Simulation summary

Q: What does BLYP give for triclinic copper tungstate (space group P-1, #2) (remark: doubtful: the run may have ended in a false, metastable or unconverged electronic or spin state)?
A: The net moment is 0.00 μB/atom.

Q: What does PBEsol+SOC give for tetragonal URuGa5 (space group P4/mmm, #123) (remark: not the ground state)?
A: The net moment is 0.14 μB/atom.

Q: What does r2SCAN meta-GGA give for monoclinic CoRuCu10 (space group Pm, #6) (remark: doubtful)?
A: The net moment is 0.24 μB/atom.

Task: estimate the DFT (PBEsol) result for monoclinic FePd8Cu2 (space group C2/m, #12) ((001) biaxial strain, ε = -1%).
Answer: net moment 0.45 μB/atom

Task: estimate the r2SCAN meta-GGA result for Mn5CoSn6 (space group Immm).
Answer: net moment 1.09 μB/atom

Q: What does DFT (PBEsol) give for hexagonal EuHg2 (space group P6/mmm, #191)?
A: The net moment is 2.32 μB/atom.

Task: estimate the DFT-LDA result for trigonal TaOsAgO6 (space group P312, #149) ((0001) biaxial strain, ε = +2%).
Answer: net moment 0.06 μB/atom

Q: What does MS-PBEl give for tetragonal HfTa2Mn3 (space group I4/mmm, #139) (I4/mmm atomic arrangement with 67% mixed pairs)?
A: The net moment is 0.00 μB/atom.

Task: estimate the DFT (PBEsol) result for VSnO4 (space group I41md) (spins parallel).
Answer: net moment 0.17 μB/atom

Q: What does v2-sregTM give for monoclinic FeZn6Ga6 (space group C2/m, #12)?
A: The net moment is 0.09 μB/atom.

Q: What does DFT (PBEsol) give for tetragonal CoIr2Pd2 (space group I4/mmm, #139) (remark: doubtful: two programs disagree under PBEsol)?
A: The net moment is 0.18 μB/atom.

Task: estimate the r2SCAN meta-GGA result for CrPt9Ag2 (space group P4/mmm) (spins alternating (001) planes).
Answer: net moment 0.00 μB/atom